formula, symmetry, case, functional, remark, heat of formation [eV per atom]
CuCd4O5, I4/m, -, GGA-PBEsol, -, -0.91
RuSr3O6, R-3, -, SevenNet-l3i5 (machine-learned potential), -, -2.10
Sr2ZnPAs, Cmc21, -, SevenNet-0 (machine-learned potential), -, -0.96
Hf2ZrN, Cmmm, -, DFT-LDA, -, -1.16
In3Cs3P2, R-3m, -, DFT-LDA, doubtful: it includes the strain energy of another functional's geometry, -0.18
NaCl-type neptunium monophosphide, -, -, SevenNet-0 (machine-learned potential), -, -0.87
nickel carbodiimide, Cmcm, -, SevenNet-l3i5 (machine-learned potential), -, 0.25
Zr3Ni3Ge2Si, P-62m, -, HSE, -, -0.84
Sn3TiS8, R-3m, -, r²SCAN, -, -0.70
YNb2Al4, I4/mmm, -, GGA-PBEsol, -, -0.43
PtLuC2, P4/nmm, -, r²SCAN+rVV10, -, -0.19
Cu3Pd5, P4/mmm, -, r²SCAN, -, -0.09
rhenium ditelluride, P-6m2, -, mBEEF, doubtful: it includes the strain energy of another functional's geometry, 0.19
HfTi2Fe3Co3Ga3, Imm2, -, BEEF-vdW, doubtful: it includes the strain energy of another functional's geometry, -0.42
SnAg, P63/mmc, -, DFT-LDA, -, 0.04
Pt3Te2, R32, -, mBEEF, -, -0.40
LiB3S5, P1, -, DFT-LDA, doubtful: it includes the strain energy of another functional's geometry, -0.63
Mn2Ba2O5, P4/mmm, -, HSE, not the ground state; doubtful: it includes the strain energy of another functional's geometry, -2.25
Pt5ScAs, P4/mmm, -, MACE-MPA-0 (machine-learned potential), -, -0.75
LaCuAuGe2, I-4m2, -, PET-OMAD-S (machine-learned potential), -, -0.61
Al7PBi2Sb4, R3m, -, r²SCAN, -, -0.20
TaScSr2O6, P4/mmm, -, GGA-PBEsol, -, -3.24
CaSn2O5, C2/c, -, HSE, -, -2.00
VCr5, Cmmm, -, rev-vdW-DF2, doubtful: it includes the strain energy of another functional's geometry, -0.04
Sb4S2SeTe3, Imm2, -, MACE-MPA-0 (machine-learned potential), -, 0.01
ReMo5, C2/m, -, MACE-MPA-0 (machine-learned potential), -, 0.02
In5P2Sb3, Immm, -, r²SCAN, -, -0.03
Ni4Pt7, P-1, -, DFT-LDA, doubtful: it includes the strain energy of another functional's geometry, 0.01
PbB2SnO6, R-3, -, RPA@r²SCAN, -, -2.17
Cu2AgFrS2, C2/c, P-1 atomic arrangement, LAK, doubtful: it includes the strain energy of another functional's geometry, -0.69
HgPtVLi, F-43m, -, optB88-vdW, -, -0.11
RhFeLa2Ge4, Amm2, -, MACE-MPA-0 (machine-learned potential), -, -0.69